Computed values

crystal, system, functional, remark, "RMS field spread σB of the whole In, Ga and H EPR hyperfine pattern about its center of gravity [mT]", "rms width of the whole ESR spectrum from In, Ga and H hyperfine coupling with the dominant nucleus omitted [mT]", spin participation ratio (as a fraction of a cell of about 170 atoms)
amorphous InGaZnO4 of low density (5.24 g/cm³), "O vacancy (charge +1; the missing O was bonded to 1 In and 2 Zn; nearest metals Zn at 2.1 Å, Zn at 2.2 Å, In at 2.2 Å, Zn at 3.5 Å and In at 5.0 Å)", HSE06 on r²SCAN geometries, not checked against measurements; a learned potential made the glass; this form is never the stable one in HSE06, 444.8, 33.4, 0.035